We ran HSEsol on BBeGaS4 (P222, orthorhombic) and found that its net magnetic moment is 0.00 μB per atom. We ran r²SCAN on Cd2P2Sr (P-3m1, trigonal) and found that its net magnetic moment is 0.00 μB per atom.